Compound & Symmetry & Method & Calculated band gap by G0W0, before the exciton [eV] \\
\hline
KLiO7S2 & P-1, triclinic & G0W0@r2SCAN, before the exciton & 9.81 \\
O6RhSr2Ta & I4/m, tetragonal & G0W0@r2SCAN, before the exciton & 3.03 \\
ordered Sn0.5Ge0.5O2 & Cmmm, orthorhombic & G0W0@r2SCAN, before the exciton & 3.45 \\
α-GeO8P2Sr & - & G0W0@r2SCAN, before the exciton & 8.03 \\